crystal & symmetry & case & method & result \\
\hline
SnGe & R3̄m, no. 166 & +0.75% uniaxial strain parallel to [112̄0] & PBE+SOC & DOS within ~0.2 eV of EF 0.044 states/eV per atom \\
TiWRh₂ & P4/mmm, no. 123 & ε_biax = +1.6% in the (001) plane & PBE & DOS within ~0.2 eV of EF 0.916 states/eV per atom; avg. Fermi velocity vF 3.564 10⁵ m/s; elastic strain energy 8.857 meV per atom; mean biaxial stress (tension positive) 5.738 GPa \\